Simulation summary

compound; space group; theory; bulk modulus [GPa]
tetragonal ScZrTi2As2 (scandium zirconium titanium arsenide); I4mm; HSE06; 133
rhombohedral In4PAs2Sb; R3m; PBEsol; 53